{"compound": "Y₂GaSi", "space_group": "Amm2", "method": "DFT-r2SCAN", "N(EF) [per eV per atom]": 0.33}
{"compound": "Hf₂WIn", "space_group": "P4/mmm", "method": "DFT-r2SCAN", "L* value": 75, "CIE a*": 0.00, "CIELAB b*": 1, "CIELAB chroma C*": 1}
{"compound": "TlAgFe2Br8", "space_group": "C2/m", "method": "r2SCAN+U+rVV10 shifted to the HSE06 gap", "computed absorption edge offset above Eg [eV]": 0.07, "direct optical absorption onset E_onset at 10 μm⁻¹ [eV]": 2.48, "optical absorption coefficient for vertical transitions at a wavelength of 589 nm [per μm]": 0.00, "ideal solar conversion efficiency of a 0.5 micron thick PV cell without phonon-assisted absorption [%]": 15.2}
{"compound": "Cs₃K₃PbI₈", "space_group": "R-3m", "method": "r2SCAN+rVV10", "principal EFG component Vzz at the Cs site [×10²¹ V/m²]": -5.02, "Cs quadrupolar asymmetry parameter ηQ": 0.20, "abs(CQ) for Cs [MHz]": 0.416, "highest nuclear quadrupole resonance frequency of cesium [MHz]": 0.089, "principal EFG component Vzz at the K site [×10²¹ V/m²]": 0.56, "K quadrupolar asymmetry parameter ηQ": 0.35}
{"compound": "SnPO₄", "space_group": "C2/m", "method": "r2SCAN shifted to the HSE06 gap", "refractive index extrapolated to infinite wavelength": 1.81, "high-frequency dielectric constant": 3.28, "index of refraction n for 589 nm light": 1.85, "long-wavelength birefringence": 0.068, "birefringence (λ = 589 nm)": 0.071, "Vd": 33}
{"compound": "V₄W", "space_group": "R-3m", "method": "DFT-r2SCAN", "V/N [Å3/atom]": 13.8}
{"compound": "jadarite (NaLiHSiB₃O₈)", "method": "DFT-HSE06", "computed direct gap Eg^dir [eV]": 7.22, "computed Eg (with SOC) [eV]": 7.22}
{"compound": "Sc₅GeBi₂", "space_group": "Pnma", "method": "DFT-r2SCAN", "V/N [Å3/atom]": 23.2}
{"compound": "Pd₂Pt₈Ge", "space_group": "C2/m", "method": "DFT-r2SCAN", "Pt–Ge nearest-neighbor distance [angstrom]": 2.63, "Pd–Pt nearest-neighbor distance [angstrom]": 2.71, "nearest-neighbour Pt–Pt distance [angstrom]": 2.71}
{"compound": "CaMg₂Cu₂Ge₂", "space_group": "R-3m", "method": "DFT-r2SCAN", "elastic shear modulus [GPa]": 47.1, "modulus of elasticity in tension [GPa]": 114, "Poisson's ratio ν": 0.21, "calculated density [g/cc]": 4.62, "bulk modulus [GPa]": 63.0, "universal anisotropy index A^U": 0.58}
{"compound": "MgTaTeO6", "space_group": "P-31c", "method": "DFT-HSE06", "computed direct gap Eg^dir [eV]": 3.23}
{"compound": "Ba₂Au₄Sn₃Bi", "space_group": "P-4m2", "method": "DFT-r2SCAN", "imaginary part of the interband dielectric function at 0.5 eV": 75, "imaginary part of the interband dielectric function at 0.75 eV": 43, "imaginary part of the interband dielectric function at 1 eV": 27, "imaginary part of the interband dielectric function at 1.25 eV": 18, "imaginary part of the interband dielectric function at 1.5 eV": 17, "imaginary part of the interband dielectric function at 2 eV": 13}